Formula & Symmetry & Method & Calculated energy gap [eV] \\
\hline
Li2AuSb & F-43m & DFT (LDA) & 0.00 \\